Calculated properties

Within ωB97M-V/SMD//B3LYP-D4, the aqueous cleavage of the Ti-N bond of Ti(OH)3-NHTi(OH)3 (a cluster model of the oxidised surface of a nitride of Ti) by HCl (3 further explicit waters, etchant at 1 mol/L, its parts already together, a path on which the metal first binds the new group) (remark: this method missed its lab check; includes the metal's uptake of water; the metal may hold too few waters; forms with a further bridge, which can be much lower, were left out) is found to have a Gibbs free energy of the reactant complex relative to the separated reactants at 25 °C of -67.3 kJ mol⁻¹, a relative free energy of the pre-cleavage intermediate carrying a new non-aqua ligand on the metal (25 °C, sum of isolated reactants set to zero) of -64.4 kJ mol⁻¹ and a relative free energy of the product complex (PC) at 25 °C, with the sum of the isolated reactants set to zero of -117.8 kJ mol⁻¹.

Within r²SCAN+rVV10, the band of the Hf-O stretch of O bonded to Al and Hf (mixed with the antisymmetric Al-O stretch of O bonded to three Al and Hf; Al-O stretch of O bonded to three Al and Hf; one mode per cell) at the reacting site after the step HfCl3* → HfCl2* + Cl* (earlier: HfCl4 dissociates at its bond to Cl) on bare (0001) surface of α-Al$_2$O$_3$ (1.4 nm² cell) (remark: other bonds also changed, which the equation doesn't show; the product may have lower forms; less sure, as it couples to atoms that were held) is found to have a fraction of the band's vibrational character from the assigned motion of 47 %.

nickel at a Σ7 (321)[$\bar{1}$11] symmetrical tilt grain boundary in face-centered cubic rhodium (substituting for Rh, 1.23 solute atoms per nm²) was studied in r²SCAN + Landauer transport (remark: this method missed its lab check on pure metals' clean boundaries; what a magnetic solute adds depends strongly on the functional; the functionals differ on the solute's moment; may not be converged), where its ΔRA relative to the clean boundary equals -0.010 fΩ m², its AR equals 0.494 fΩ m², its mean probability of electron backscattering at the interface equals 53.3 % and its ballistic Landauer conductance per unit area equals 1.079 ×10¹⁵ S/m².

the reaction SiH4* → SiH3* + H* on Ru(0001) precovered with 6.9 Cl per nm² (1.02 nm² cell) was studied in r²SCAN+rVV10//rev-vdW-DF2 (remark: the same calculation in rev-vdW-DF2 missed its lab check on clean surfaces' barriers; it may split as it lands), where its reaction barrier measured from the adsorbed reactant equals 0.17 eV.

Within RPBE//r²SCAN+rVV10, the ligand transfer F* + AlCl(CH3)2 → Cl* + AlF(CH3)2, which hands Cl to a top Hf atom (originally bonded to 6 F) on (100) HfF$_4$ (1.52 nm² cell) (remark: r2SCAN+rVV10 missed its lab check on barriers; a higher saddle may lie on the way; a lower path may exist; a more strongly bound state lies off this path) is found to have a largest cumulative energy rise from any state to a later one on the reaction and desorption pathway of 0.46 eV.

Within DLPNO-CCSD(T)/CBS//B3LYP-D4 plus ωB97M-V/SMD solvation, the aqueous oxidation of the Si-H bond of SiH2(CH3)-H (a cluster model of hydrogen-rich SiC or SiCO) by H2O2 (3 further explicit waters, etchant at 1 mol/L, one-step oxidation) (remark: this method missed its lab check; the change with temperature is unreliable) is found to have a log10 of the Eyring rate constant per bond (s⁻¹) at 80 °C and 1 M etchant of -10.2.

Within DD-PBE0 on HSE06 geometries, interstitial Ti in diamond-cubic germanium (at the measured lattice, charge +2, spin 1, about C3v symmetry, nucleus: Ge with 4 Ge at 2.43 to 2.52 Å and 1 Ti at 2.61 Å, 2.61 Å from the atom with the most spin) (remark: the isotropic part lacks core polarization) is found to have an isotropic component of the germanium-73 hyperfine tensor of 2.36 MHz and a ⁷³Ge anisotropic hf coupling A$_{aniso}$ (A∥ = A$_{iso}$ + 2A_aniso) of 0.45 MHz.

Within rev-vdW-DF2//r²SCAN+rVV10, the reaction ZrBr* + F* + HBr(g) → ZrBr2* + HF(g) at a top Zr atom (originally bonded to 6 F; already out on the surface, 6.4 Å from its lattice site) on m-ZrO$_2$($\bar{1}$11) fluorinated to 18.0 F per nm² (in a rebuilt form of the surface, 1.33 nm² cell) (remark: not checked against measurements; the surface has many rebuilt forms, and lower ones may exist; the surface is metastable, as it has a lower form) is found to have a ΔE$_{uptake}$ of the ligand of 0.27 eV.

Within r²SCAN+rVV10//rev-vdW-DF2, CH$_3$NH(ads) → CH$_2$NH(ads) + H(ads) on Al/Cu-terminated η2-CuAl(001) in the b < c < a axis setting (remark: the same calculation in rev-vdW-DF2 missed its lab check; the saddle is mainly another motion than the bond's breaking) is found to have a reaction barrier measured from the adsorbed reactant of 1.34 eV.

Substitutional Al on the Ge site in rutile germanium oxide (P4$_2$/mnm) (net spin 1 μB at charge 0 and 0 μB at charge -1) was studied in DD-r²SCAN, where its E(0/-) - E$_{VBM}$ equals 0.92 eV and its E$_{CBM}$ - E(0/-) equals 4.08 eV.

Within rev-vdW-DF2, the band of the O-H stretch of weakly hydrogen-bonded OH bonded to three La (the lower in wavenumber of 2 such; one mode per cell) at the reacting site before the step O-H* + HfCl4 → O-HfCl3* + HCl on hydroxylated hexagonal La$_2$O$_3$(0001) at a coverage of 10.0 OH per nm² (1.2 nm² cell) (remark: such values missed their lab check in r2SCAN+rVV10; one of several forms of this termination) is found to have a harmonic frequency ω of 3582 cm⁻¹.

Within PBEsol ΔSCF on HSE06 geometries, a Ga atom (bonded to 3 N at 1.95 to 1.97 Å and 1 O at 1.96 Å; 5.3 Å from the defect's centre; 0.8 Å into the GaN from the interface at the Ga face (0001) of GaN) at a Ga vacancy (charge 0; spin moment 3 μB; 6.1 Å into the GaN from the interface at the Ga face (0001) of GaN) in a stack of Al$_2$O$_3$ on (0001) GaN (remark: atoms' shifts narrowly missed their lab check; one small model of the interface; the glass has partly ordered; the mean of any spin-split line) is found to have a Ga 2p core-level shift relative to the same atom in the defect-free structure of -0.09 eV.

the reaction SiH$_4$* → SiH$_3$* + H* on Co/Si-terminated CoSi(100) precovered with 1.9 (Cp) per nm² (1.56 nm² cell) was studied in rev-vdW-DF2 (remark: this method missed its lab check on clean surfaces' barriers; the clean surface's value is doubtful; the clean surface's cell may differ in width), where its transition-state destabilisation relative to the clean surface, both energies referenced to the gas (positive = less stable) equals -0.02 eV.

a 5-atom Pd cluster on monolayer 1T-HfS2 (lowest form found, unreacted with the surface) was studied in r²SCAN+rVV10 (remark: this method missed its lab check), where its per-atom dissociation energy of the supported cluster into isolated adatoms equals -0.22 eV, its detachment energy of one atom to an isolated adatom equals -0.07 eV and its energy released per atom on forming the adsorbed cluster from free gas-phase atoms (positive if exothermic) equals 3.45 eV.

Within ωB97X-D3(BJ), gaseous BBr2NHN(CH3)2 is found to have a total dipole moment of 3.83 D.

Within r²SCAN+rVV10, the band of the skeletal bend at Hf bonded to six O (mixed with the In-O stretch of O bonded to two Hf and In; symmetric Hf-O stretch of O bonded to two Hf and In; one mode per cell) at the reacting site after the step O-H* + InMe3 → O-InMe2* + CH4 on hydroxyl-terminated monoclinic HfO$_2$($\bar{1}$11) with 2.3 terminal and 2.3 bridged OH per nm² (1.3 nm² cell) (remark: noisy force constants; the product may have lower forms) is found to have a fraction of the band's vibrational character from the assigned motion of 21 %.

Na_Nb substitutional defect in amorphous Ni$_{60}$Nb$_{40}$ (mean over sites) was studied in PBEsol on r²SCAN geometries (remark: not checked against measurements; a learned potential made the glass; only 1 site gave a value; sites were chosen for an easy hop of the host's atom), where its solute–vacancy binding energy for an adjacent Nb vacancy (positive = attraction) equals -0.07 eV and its migration barrier into a neighboring Nb vacancy equals 0.24 eV.

An O atom (bonded to 3 In; 3.45 Å from the defect) at interstitial H (charge -1; as a hydroxyl; nearest metals Ga at 2.3 Å, Zn at 2.6 Å, In at 2.7 Å, Ga at 2.8 Å and In at 2.8 Å) in amorphous In-Ga-Zn oxide (In:Ga:Zn = 3:1:2) was studied in r²SCAN (remark: such values missed their lab check; a learned potential made the glass; it may ionize in a larger cell; metals trap two of the electrons, and in HSE06 such forms are almost never as stable as charge +1), where its nuclear quadrupole coupling constant C_Q of ¹⁷O equals 3.76 MHz and its η$_Q$ equals 0.30.

Within PBE0-D3(BJ)/SMD//B3LYP-D4, the acid (H$_3$O⁺) hydrolysis of the Hf–O bond of the Hf silicate cluster model Hf(OSiH$_3$)$_2$(OH)–OSiH$_3$ in water (3 further explicit waters, etchant at 1 mol/L, hydrolysis) (remark: this method missed its lab check; includes the metal's uptake of water; the metal may hold too few waters; forms with a further bridge, which can be much lower, were left out) is found to have a Gibbs free energy of the reactant complex relative to the separated reactants at 25 °C of -53.3 kJ mol⁻¹, a relative Gibbs free energy of the Hf–O cleavage TS at 25 °C (separated reactants = 0) of 11.3 kJ mol⁻¹ and a relative free energy of the product complex (PC) at 25 °C, with the sum of the isolated reactants set to zero of -16.1 kJ mol⁻¹.

Within r²SCAN+rVV10, the band of the antisymmetric Si-C stretch of CH3 bonded to Si (mixed with the rock of CH3 bonded to Si; 2 modes per cell) at the reacting site before the step Cl* + SiMe3* → SiMe3Cl (earlier: SiMe3Cl dissociates at its bond to Cl) on Ir(111) (clean) (1.0 nm² cell) is found to have an average bond length for the stretching mode of 1.881 Å, a Cartesian harmonic force constant k coupling the two atoms along their bond of 13.6 eV/Å² and a fraction of the band's vibrational character from the assigned motion of 53 %.

Within rev-vdW-DF2, the reaction Ti(N(CH3)2)4* → Ti(CH3NCH2)(N(CH3)2)3* + H* on Si-terminated C54-TiSi2(111) precovered with 7.7 CH3 per nm² (1.82 nm² cell) (remark: the surface itself rearranges) is found to have a stretched C-H bond length in the TS geometry (bond breaking) of 2.06 Å, a modulus of the imaginary harmonic frequency of the transition structure on a rigid slab of 82 cm⁻¹, a Bader charge on the adsorbate in the transition state (net) of -0.09 e and a change in forward activation energy on including zero-point energy of -0.12 eV.

Within r²SCAN on HSE06 geometries, a defect pair of interstitial F and substitutional Cl on the C site in 4H-silicon carbide (P6$_3$mc) (4H polytype, charge +1, spin 1/2, on the hexagonal site of C, about C1 symmetry, nucleus: C with 4 Si at 1.86 to 1.90 Å, 4.38 Å from the atom with the most spin) (remark: in a test radical the isotropic part was over 25% off the all-electron value) is found to have an A$_{iso}$(¹³C) of 29.7 MHz and an anisotropic ¹³C HFC A$_{aniso}$ (A∥ = A$_{iso}$ + 2A_aniso) of 0.97 MHz.

Substitutional Cl on the As site in zinc blende gallium(III) arsenide (net spin 1 μB at charge +1 and 0 μB at charge 0) was studied in DD-r²SCAN (remark: one charge is never the lowest (negative U); one vibration describes it poorly; such barriers missed their lab check, and real ones can be far lower), where its classical barrier for electron capture at charge state +1 (configuration-coordinate diagram) equals 0.23 eV.

Within LAK on r²SCAN geometries, a Ga atom (bonded to 4 O; 3.18 Å from the defect) at an O vacancy holding two H (charge 0; as two H on metals; the missing O was bonded to 3 Ga; nearest metals Ga at 2.1 Å, Ga at 2.3 Å, Ga at 2.9 Å, Zn at 3.0 Å and Ga at 3.2 Å) in amorphous In-Ga-Zn-O (In:Ga:Zn = 1:4:1) (remark: such values missed their lab check; a learned potential made the glass; includes a lasting rearrangement of the glass) is found to have a ⁷¹Ga NMR quadrupolar coupling parameter C_Q of 32.4 MHz.

Within LDA, a bilayer of GaSe-type In2SSe (S-In-In-Se from the bottom) sliding from AbbA BccB to AbbA CaaC stacking (sites lettered from the bottom, anions in capitals) (remark: not checked against measurements; the LDA lacks long-range dispersion) is found to have an interlayer binding energy (in AbbA BccB stacking) of 10.03 meV/Å².

a single Au adatom on monolayer MoSe2 was studied in transition-state theory on rev-vdW-DF2 with r²SCAN+rVV10's prefactor (remark: the same calculation in r2SCAN+rVV10 missed its lab check on barriers; only a scale, as the barrier is under 3 kT), where its site-to-site jump frequency per path along the easiest direction at 25 °C equals 2.3e+10 s⁻¹, its site-to-site jump frequency per path along the easiest direction at 100 °C equals 3.6e+10 s⁻¹, its site-to-site jump frequency per path along the easiest direction at 250 °C equals 6e+10 s⁻¹ and its site-to-site jump frequency per path along the easiest direction at 400 °C equals 7.9e+10 s⁻¹.

An In atom (bonded to 6 O; 3.75 Å from the defect) at an O vacancy (charge +2; the missing O was bonded to 2 In and 1 Ga; nearest metals Ga at 2.2 Å, In at 2.3 Å, In at 2.4 Å, Zn at 3.0 Å and In at 3.0 Å) in amorphous In-Ga-Zn oxide (In:Ga:Zn = 4:1:1) was studied in HSE06 on r²SCAN geometries (remark: such values missed their lab check, which had only other elements; a learned potential made the glass; includes a lasting rearrangement of the glass; the sign means little, as η is near 1), where its ¹¹⁵In quadrupolar coupling constant C_Q equals 193 MHz.

Within DD-r²SCAN, substitutional Tc on the Si site in beta-silicon nitride (net spin 1 μB at charge -2 and 0 μB at charge -3, in a metastable form at charge -2) (remark: one charge is never the lowest (negative U); such values missed their lab check) is found to have a Franck–Condon relaxation energy in charge state -2 after a vertical transition from charge state -3 of 0.78 eV, a S$_{HR}$ in charge state -2, from the geometry of charge state -3 of 16, an effective phonon energy ħΩ in charge state -2, along the -2/-3 configuration coordinate of 40 meV, a Franck–Condon relaxation energy in charge state -3 after a vertical transition from charge state -2 of 0.78 eV, a S$_{HR}$ in charge state -3, from the geometry of charge state -2 of 15 and an effective phonon energy ħΩ in charge state -3, along the -2/-3 configuration coordinate of 41 meV.

Within r²SCAN with semicore states, an O atom (bonded to 2 In, 1 Ga and 1 Zn at 1.99 to 2.35 Å) in amorphous In-Ga-Zn oxide (In:Ga:Zn = 3:1:1) (defect-free, quenched sample 7) (remark: such values missed their lab check; a learned potential made the glass) is found to have a nuclear quadrupole coupling constant C_Q of ¹⁷O of 3.19 MHz.

the reactant adduct in the vapor-phase protolysis step AlH(CH$_3$)$_2$ + CH$_3$CH$_2$OH → AlH(CH$_3$CH$_2$O)(CH$_3$) + CH$_4$ (singlet) was studied in PBE0-D3(BJ)//ωB97X-D3(BJ) (remark: not checked against measurements), where its 298 K enthalpy referenced to the isolated reactants equals -84.1 kJ mol⁻¹.

The reaction O-H* + SiHMe3 → O-SiMe3* + H2 (first ligand exchange) on (101) face of α-cristobalite (SiO$_2$) bearing 4.9 single silanols (≡Si–OH) per square nanometre (1.63 nm² cell) was studied in transition-state theory on rev-vdW-DF2//r²SCAN+rVV10 (remark: r2SCAN+rVV10 missed its lab check on barriers), where its log10 k for the surface reaction of the adsorbed reactant (k in s⁻¹, 300 °C) equals -0.9 and its log10 k for the surface reaction of the adsorbed reactant (k in s⁻¹, 400 °C) equals 1.0.

Substitutional Ga on the Mg site in rock salt magnesia (net spin 0 μB at charge +1 and 1 μB at charge 0) was studied in r²SCAN (remark: one charge is never the lowest (negative U); such values missed their lab check), where its Franck–Condon relaxation energy in charge state +1 after a vertical transition from charge state 0 equals 1.75 eV, its S$_{HR}$ in charge state +1, from the geometry of charge state 0 equals 24, its effective phonon energy ħΩ in charge state +1, along the +1/0 configuration coordinate equals 71 meV, its effective phonon energy ħΩ in charge state 0, along the +1/0 configuration coordinate equals 62 meV and its FWHM at 0 K of the luminescence from hole capture by a centre of charge 0 equals 0.84 eV.